DFT results

Q: What does HSE06@PBE give for an ultrathin sheet of SnHf₂O₆?
A: The calculated band gap is 5.23 eV.

Q: What does DFT (PBE) give for Zn2SiGeP4 (space group I-4)?
A: The volume is 19.9 Å³/atom.